CsBi2 (Fd-3m), Pb substituting for Bi, 1 in 16
functional: DFT (PBEsol)
D(E) averaged from about 0.4 eV below to about 0.4 eV above E$_F$: 0.471 states/eV per atom

Sn$_2$Ge$_5$Si$_5$ (Pm, monoclinic), point defect P$_{\mathrm{Si}}$ (site 3 of 5), substitution level 1/10
functional: RPBE
remark: doubtful: it includes the strain energy of another functional's geometry
ΔE$_{sub}$: -0.02 eV